{"compound": "a-SiO2 carrying 1.4 free OH nm⁻²", "system": "ligand transfer O* + CH3COCl → O-CO(CH3)* + Cl*, which hands Cl to a top Si atom (originally bonded to 4 O), 1.45 nm² supercell", "method": "r²SCAN+rVV10", "remark": "one patch of a glass that a learned potential made; the site is in a strained three-membered ring; the surface is metastable, as it has a lower form", "QTAIM charge of the reacting Si atom in the transition state [e]": 3.28, "QTAIM charge of the reacting O atom in the transition state [e]": -1.54, "QTAIM charge of the reacting C atom in the transition state [e]": 1.29, "QTAIM charge of the reacting Cl atom in the transition state [e]": -0.53}
{"compound": "β-Si3N4(0001) with 6.0 Si-H and 6.0 NH per nm²", "system": "etch step (*N)2(*NH)SiH + HF(g) + NH3(g) → (*N)2SiHF···*NH2 + NH3(g) (HF adding across the Si-N back bond (to *NH), with NH3 as the proton's relay), 1.50 nm² cell", "method": "r²SCAN+rVV10", "remark": "charges from the smooth valence density", "partial charge (Bader) on the reacting silicon at the transition state [e]": 3.04, "partial charge (Bader) on the reacting fluorine at the transition state [e]": -0.88}